Simulation summary

an SnS-type monolayer of SnSiSe2 (Si and Se above, Sn and Se below), lowest form kept from a search in a 2×2 cell, on the polar form's lattice, space group P1 by r²SCAN+rVV10 (remark: not checked against measurements; only roughly relaxed, and may have returned to the polar or another known form) -> magnitude of the electrostatic potential step across it 0.58 V, thickness between its outer atomic planes 3.45 Å